Simulation summary

When Tb$_3$HfS$_6$ (Pnnm) is calculated with the free ion's multiplets, the 300 K effective moment of the f-block ion in the free-ion limit is 9.7 μB.